1. InAlN2 [P3m1]: PET-OMat-S (machine-learned potential) E_form -0.59 eV per atom
2. Mn₂YNbO₆ [#9]: DFT (PBE) E_form -2.35 eV per atom